Computed values

r2SCAN+rVV10 predicts that Ba2PBr [Fd-3m] has an E_f of -1.9 eV atom⁻¹. r2SCAN+rVV10 gives EuPd2Bi2 [P4/nmm] an E_f of -0.6 eV atom⁻¹. r2SCAN predicts that Mn4Co4C [I4/mmm] has an E_f of -0.1 eV atom⁻¹. r2SCAN gives Hf6C [P-31m] an E_f of -0.3 eV atom⁻¹.